[DFT (PBEsol)] W₂Ru₂Cu₃Ni (space group No. 69): N(E) within ~0.4 eV of E_F = 0.743 states/eV per atom, arithmetic mean of the Voigt and Reuss shear moduli = 68.50 GPa, VRH Young's modulus = 188.8 GPa, largest normal-mode wavenumber at the simulation cell's Brillouin-zone center = 245.9 cm^-1, ΔE_mix vs. P4/mmm WRuNi₂ and P4/mmm WRuCu₂ = 8.335 meV per atom, Poisson's ratio (Voigt–Reuss–Hill average) = 0.378
[DFT (PBEsol)] HfMoGa6 (space group P4/mmm), neutral Mo vacancy, 32-atom cell (remark: doubtful: the average over energy may be far from the value at the Fermi level itself, and can even change the other way): N(E) within ~0.4 eV of E_F = 0.316 states/eV per atom